DFT results

formula; system; method; remark; result
the gas-phase reaction AlH3(thf) → AlH3 + THF; thf: tetrahydrofuran; ωB97M(2)//PBE0-D3(BJ); this method missed its lab check; ΔH_diss(298 K) of the bond 103.7 kJ mol⁻¹
gas-phase reaction GaHBr2 → GaHBr + Br; -; CCSD(T)//PBE0-D3(BJ); not checked against measurements; ΔH_diss(298 K) of the bond 366.6 kJ mol⁻¹
the gas-phase reaction TeCl(OEt) → TeCl + OEt; -; PBE0-D3(BJ); "not checked against measurements; spin-orbit coupling is treated only roughly"; "ΔH_diss(298 K) of the bond 205.3 kJ mol⁻¹; ΔS of reaction at T = 298 K and p = 1 bar 162 J/(mol K)"
gas-phase reaction V(CF3)Cl3 → VCl3 + CF3; -; ωB97M(2)//PBE0-D3(BJ); -; ΔH_diss(298 K) of the bond 172.3 kJ mol⁻¹
the gas-phase reaction GaI → Ga + I; -; CCSD(T)//PBE0-D3(BJ); "not checked against measurements; spin-orbit coupling is treated only roughly"; ΔH_diss(298 K) of the bond 328.8 kJ mol⁻¹
gas-phase reaction NbCl4(NiPr2) → NbCl4 + NiPr2; -; CCSD(T)//PBE0-D3(BJ); not checked against measurements; ΔH_diss(298 K) of the bond 262.7 kJ mol⁻¹
the gas-phase reaction La(acnac)3 → La(acnac)2 + acnac; acnac: 4-methylamino-3-penten-2-onato; ωB97M-V//PBE0-D3(BJ); "not checked against measurements; the functionals disagree widely"; "ΔH_diss(298 K) of the bond 494.7 kJ mol⁻¹; reaction Gibbs energy, Δ_rG, at T = 298 K and p = 1 bar 433 kJ mol⁻¹; reaction Gibbs energy, Δ_rG, at T = 500 K and p = 1 bar 388 kJ mol⁻¹; reaction Gibbs energy, Δ_rG, at T = 700 K and p = 1 bar 344 kJ mol⁻¹"
gas-phase reaction SnF4(NCMe) → SnF4 + MeCN; NCMe: acetonitrile; CCSD(T)//PBE0-D3(BJ); not checked against measurements; ΔH_diss(298 K) of the bond 69.9 kJ mol⁻¹
the gas-phase reaction GeMe2(OMe)2 → GeMe2(OMe) + OMe; -; CCSD(T)//PBE0-D3(BJ); not checked against measurements; ΔH_diss(298 K) of the bond 405.2 kJ mol⁻¹
gas-phase reaction GeH2(OH2) → GeH2 + H2O; -; r²SCAN-D4//PBE0-D3(BJ); not checked against measurements; ΔH_diss(298 K) of the bond 60.4 kJ mol⁻¹
gas-phase reaction AlH3(OH2) → AlH3 + H2O; -; PBE0-D3(BJ); this method missed its lab check; "ΔH_diss(298 K) of the bond 78.0 kJ mol⁻¹; ΔS of reaction at T = 298 K and p = 1 bar 114 J/(mol K)"
the gas-phase reaction Ta(CH2Ph)Cl4 → TaCl4 + CH2Ph; -; CCSD(T)//PBE0-D3(BJ); -; ΔH_diss(298 K) of the bond 197.5 kJ mol⁻¹
gas-phase reaction Hf(NHMe)4 → Hf(NHMe)3 + NHMe; -; CCSD(T)//PBE0-D3(BJ); not checked against measurements; ΔH_diss(298 K) of the bond 410.5 kJ mol⁻¹
gas-phase reaction BiMe2(iPr) → BiMe2 + iPr; -; CCSD(T)//PBE0-D3(BJ); not checked against measurements; ΔH_diss(298 K) of the bond 197.2 kJ mol⁻¹
gas-phase reaction AlCpCl2 → AlCl2 + Cp; -; PBE0-D3(BJ); not checked against measurements; "ΔH_diss(298 K) of the bond 331.5 kJ mol⁻¹; ΔS of reaction at T = 298 K and p = 1 bar 188 J/(mol K)"
gas-phase reaction Ta(iPr)Cl4 → TaCl4 + iPr; -; r²SCAN-D4//PBE0-D3(BJ); -; ΔH_diss(298 K) of the bond 183.9 kJ mol⁻¹
gas-phase reaction Al(NH2)2(NMe2) → Al(NH2)2 + NMe2; -; PBE0-D3(BJ); not checked against measurements; "ΔH_diss(298 K) of the bond 363.9 kJ mol⁻¹; ΔS of reaction at T = 298 K and p = 1 bar 180 J/(mol K)"
gas-phase reaction Zr(OMe)4 → Zr(OMe)3 + OMe; -; r²SCAN-D4//PBE0-D3(BJ); not checked against measurements; ΔH_diss(298 K) of the bond 442.7 kJ mol⁻¹
gas-phase reaction Si(nPr)Cl3 → Si(nPr)Cl2 + Cl; -; r²SCAN-D4//PBE0-D3(BJ); -; ΔH_diss(298 K) of the bond 455.2 kJ mol⁻¹
gas-phase reaction GeEt3 → GeEt2 + Et; -; ωB97M-V//PBE0-D3(BJ); -; "ΔH_diss(298 K) of the bond 187.3 kJ mol⁻¹; reaction Gibbs energy, Δ_rG, at T = 298 K and p = 1 bar 131 kJ mol⁻¹; reaction Gibbs energy, Δ_rG, at T = 500 K and p = 1 bar 92 kJ mol⁻¹; reaction Gibbs energy, Δ_rG, at T = 700 K and p = 1 bar 54 kJ mol⁻¹"
the gas-phase reaction Cu(EtCp)2 → Cu(EtCp) + EtCp; -; r²SCAN-D4//PBE0-D3(BJ); "not checked against measurements; the functionals disagree widely"; ΔH_diss(298 K) of the bond 250.6 kJ mol⁻¹
the gas-phase reaction BeMe2 → BeMe + Me; -; r²SCAN-D4//PBE0-D3(BJ); not checked against measurements; ΔH_diss(298 K) of the bond 362.1 kJ mol⁻¹
gas-phase reaction TiCpMe3 → TiCpMe2 + Me; -; ωB97M-V//PBE0-D3(BJ); -; "ΔH_diss(298 K) of the bond 226.3 kJ mol⁻¹; reaction Gibbs energy, Δ_rG, at T = 298 K and p = 1 bar 178 kJ mol⁻¹; reaction Gibbs energy, Δ_rG, at T = 500 K and p = 1 bar 146 kJ mol⁻¹; reaction Gibbs energy, Δ_rG, at T = 700 K and p = 1 bar 116 kJ mol⁻¹"
gas-phase reaction HfCl3(Me-amd) → HfCl3 + Me-amd; Me-amd: N,N'-dimethylacetamidinato; r²SCAN-D4//PBE0-D3(BJ); not checked against measurements; ΔH_diss(298 K) of the bond 466.0 kJ mol⁻¹
gas-phase reaction CrO2(NEtMe)2 → CrO2(NEtMe) + NEtMe; -; CCSD(T)//PBE0-D3(BJ); not checked against measurements; ΔH_diss(298 K) of the bond 250.8 kJ mol⁻¹
gas-phase reaction LaCl2(OEt) → LaCl2 + OEt; -; CCSD(T)//PBE0-D3(BJ); not checked against measurements; ΔH_diss(298 K) of the bond 490.8 kJ mol⁻¹
the gas-phase reaction MgClBr → MgCl + Br; -; CCSD(T)//PBE0-D3(BJ); not checked against measurements; ΔH_diss(298 K) of the bond 397.9 kJ mol⁻¹
gas-phase reaction SiF4(NCMe) → SiF4 + MeCN; NCMe: acetonitrile; CCSD(T)//PBE0-D3(BJ); "not checked against measurements; a ligand is only loosely held"; ΔH_diss(298 K) of the bond 10.5 kJ mol⁻¹
the gas-phase reaction MnCp(CO)2(PH3) → MnCp(CO)(PH3) + CO; -; CCSD(T)//PBE0-D3(BJ); -; ΔH_diss(298 K) of the bond 216.7 kJ mol⁻¹
gas-phase reaction TaF5(py) → TaF5 + pyridine; py: pyridine; r²SCAN-D4//PBE0-D3(BJ); not checked against measurements; ΔH_diss(298 K) of the bond 134.5 kJ mol⁻¹
the gas-phase reaction AlMe2Cl → AlMe2 + Cl; -; ωB97M(2)//PBE0-D3(BJ); not checked against measurements; ΔH_diss(298 K) of the bond 514.1 kJ mol⁻¹
gas-phase reaction SnH3(CF3) → SnH3 + CF3; -; ωB97M(2)//PBE0-D3(BJ); -; ΔH_diss(298 K) of the bond 281.0 kJ mol⁻¹